Crystal; Symmetry; Case; Theory; Remark; Result
ZnSnSb2; I-42d; self-trapped electron; r²SCAN+rVV10; no self-trapped carrier was found; self-trapping energy 0.00 eV
CdCuAgGeSe4; I-4; small electron polaron; r²SCAN+rVV10; no self-trapped carrier was found; self-trapping energy 0.00 eV
Ca3MgO4; Cmmm; self-trapped hole; DFT (r2SCAN); -; "self-trapping energy 0.32 eV; Et − Ev 1.28 eV; lattice distortion energy 0.96 eV"
CuBi2KS4; Cmc2_1; self-trapped hole polaron; DFT (r2SCAN); -; "self-trapping energy 0.08 eV; Et − Ev 0.33 eV; lattice distortion energy 0.25 eV"
Pt3Rb2S4; Fmmm; self-trapped hole polaron; r²SCAN+rVV10; -; "self-trapping energy 0.04 eV; Et − Ev 0.34 eV; lattice distortion energy 0.30 eV; migration barrier 0.04 eV"
WZ indium monoarsenide; -; self-trapped hole polaron; r²SCAN+rVV10; no self-trapped carrier was found; self-trapping energy 0.00 eV
AlIn3N4; Cm; self-trapped hole polaron; DFT (r2SCAN); no self-trapped carrier was found; self-trapping energy 0.00 eV
scheelite-type barium tungsten oxide; I4_1/a; small electron polaron; DFT (r2SCAN); -; "self-trapping energy 1.01 eV; Ec − Et 2.46 eV; lattice distortion energy 1.45 eV; migration barrier 0.50 eV"
cubic boron monoarsenide; F-43m; self-trapped hole polaron; DFT (r2SCAN); no self-trapped carrier was found; self-trapping energy 0.00 eV
C10H6N2O4; P-1; small electron polaron; r²SCAN+rVV10; the carrier may be free; "self-trapping energy 0.10 eV; Ec − Et 0.34 eV; lattice distortion energy 0.24 eV"
Cd2B2O5; P-1; self-trapped electron; DFT (r2SCAN); no self-trapped carrier was found; self-trapping energy 0.00 eV
MgCu2SiSe3S; Cm; self-trapped hole polaron; DFT (r2SCAN); no self-trapped carrier was found; self-trapping energy 0.00 eV
Ca2SrSe3; P-3m1; self-trapped hole polaron; r²SCAN+rVV10; no self-trapped carrier was found; self-trapping energy 0.00 eV
RbSmO2; R-3m; self-trapped electron; DFT (r2SCAN); no self-trapped carrier was found; self-trapping energy 0.00 eV
Zn7MgO8; Cm; self-trapped hole polaron; DFT (r2SCAN); no self-trapped carrier was found; self-trapping energy 0.00 eV
C6H3Cl2OTl; P21/c; self-trapped hole; r²SCAN+rVV10; -; "self-trapping energy 0.31 eV; Et − Ev 0.75 eV; lattice distortion energy 0.44 eV; migration barrier 0.04 eV"
BaSF; C2/m; small electron polaron; DFT (r2SCAN); -; "self-trapping energy 1.67 eV; Ec − Et 3.21 eV; lattice distortion energy 1.54 eV; migration barrier 0.76 eV"
AgTlTe; Pnma; self-trapped hole polaron; r²SCAN+rVV10; no self-trapped carrier was found; self-trapping energy 0.00 eV
cinnabar (HgS); P3221; self-trapped electron; r²SCAN+rVV10; no self-trapped carrier was found; self-trapping energy 0.00 eV
CsBiF6 (caesium hexafluorobismuthate); R-3; self-trapped hole polaron; DFT (r2SCAN); -; "self-trapping energy 1.51 eV; Et − Ev 4.11 eV; lattice distortion energy 2.60 eV"
cerussite (PbCO3); Pnma; self-trapped electron; DFT (r2SCAN); -; "self-trapping energy 0.20 eV; Ec − Et 2.47 eV; lattice distortion energy 2.27 eV"
BiPS4 (bismuth tetrathiophosphate); Ibca; small electron polaron; r²SCAN+rVV10; no self-trapped carrier was found; self-trapping energy 0.00 eV
Al2GaN3; Cc; small electron polaron; DFT (r2SCAN); no self-trapped carrier was found; self-trapping energy 0.00 eV
alpha-stannous sulfide; -; small electron polaron; r²SCAN+rVV10; no self-trapped carrier was found; self-trapping energy 0.00 eV